| crystal | system | theory | remark | passivation reaction energy (negative if exothermic) exchanging atoms with fcc Al and Si (Fermi level at mid-gap of Si) [eV] |
|---|---|---|---|---|
| Si dangling bond (backed by two O and one Si) with Al in place of the Si near the interface of SiO2 on Si(110) | 1.4 Å into the amorphous SiO2 from interface 1 | HSE06 | one site in one model; a hybrid's energy for a metal is a doubtful reference; not checked against measurements | -1.47 |